formula & space group & theory & 5d-projected electron count per Au site in the occupied bands & mean energy of the filled gold 5d states measured from the Fermi level [eV] \\
\hline
BaLaAu10 & Pmmm & r²SCAN & 9.7 & -4.66 \\